Calculated properties

* SnZnSe2 [R3m], sheet, 4 layers: PBE+D3(BJ) cleavage energy 0.46 J/m²
* Cd2ZnTe3 [P3m1]: PET-MAD-S 1.6+D3(BJ) (machine-learned potential) energy of formation -0.53 eV per atom
* Be2BrCl3 [Cm]: PBE+D3(BJ) energy of formation -1.40 eV per atom
* Cd2ZnSeTe2 (11-20) [P3m1], 8.8 Å thick layer: r2SCAN ionization potential 5.62 eV